Simulation summary

According to DFT (PBEsol), neutral V_Rb in Rb2SnZn2Te4 [P-1, No. 2] (27-atom host supercell) has a mean outward shift of the defect site's first shell of neighbours of -0.019 Å and a largest shift of a host atom of 0.144 Å.